Computed values

Within HSE06, trigonal N2 Zn2 Zr1 (space group P-3m1) (on the lattice of Mg2ZrN2) (remark: without LO-TO splitting) is found to have a highest zone-center phonon of 559 cm⁻¹.